| Crystal | Functional | Result |
|---|---|---|
| As-doped a-Ti₀.₅₀Si₀.₅₀/Si contact (wide sample 5, dopant on Si site 11 in the film, next to 4 Ti + 3 Si) | HSE06 with spin–orbit coupling | segregation energy relative to the bulk -0.48 eV; electron injection barrier shift 0.0162 eV |
| a-Ti₀.₅₀Si₀.₅₀/Si (contact sample 17, dopant: Ga_Si, plane 3, site 1, NN: 4 Si) | r²SCAN (VASP, relaxed) | segregation energy relative to the bulk -0.429 eV; electron injection barrier shift 0.415 eV; excess volume introduced by the dopant -0.212 Å3 |
| a-Ti₀.₅₀Si₀.₅₀/Si (contact sample 6, dopant: B_Si, plane 4, site 1, NN: 4 Si) | HSE06 with spin–orbit coupling | segregation energy relative to the bulk -0.915 eV; electron injection barrier shift 0.806 eV |
| S for Ge in plane 1 (site 4, with 1 Ti, 2 Ge and 2 Si as neighbours) at a contact of amorphous Ti0.50(Si,Ge)0.50 on Si0.5Ge0.5, sample 5 | PET-MAD (a learned potential, unrelaxed) | segregation energy relative to the bulk -0.893 eV |
| substitutional Se on Si site 2 (1 Ge and 3 Si neighbors) in layer 3 of the a-Ti₀.₅₀(Si,Ge)0.50/Si₀.₅Ge₀.₅ interface (sample 13) | HSE06 with spin–orbit coupling | segregation energy relative to the bulk -1.78 eV; electron injection barrier shift -0.640 eV |
| In substituting for Si in atomic layer 1 of the interface between amorphous Ti₀.₅₀Si₀.₅₀ and Si (site 1, coordinated by 3 Ti and 3 Si, sample 11) | r²SCAN (our DFT code, unrelaxed) | segregation energy relative to the bulk -1.26 eV; electron injection barrier shift 0.0207 eV |
| Ga for Ge in the film (site 15, with 5 Ti, 2 Ge and 2 Si as neighbours) at a contact of amorphous Ti0.50(Si,Ge)0.50 on Si0.5Ge0.5, wide sample 4 | PET-MAD (a learned potential, unrelaxed) | segregation energy relative to the bulk -0.00293 eV |
| Sn-for-Ge substitution at plane 4, site 5 (1 Ge + 3 Si coordination) in wide sample 3 of the a-Ti₀.₅₀(Si,Ge)0.50-on-Si₀.₅Ge₀.₅ contact | r²SCAN (VASP, relaxed) | segregation energy relative to the bulk 0.0384 eV; electron injection barrier shift -0.00802 eV; excess volume introduced by the dopant 5.30 Å3 |